First-principles data

In2TeSe in Cm, #8 by DFT (LDA) (remark: doubtful: it includes the strain energy of another functional's geometry) → configurational energy relative to the ordered Cm structure containing 48% unlike pairs 4.258 meV/atom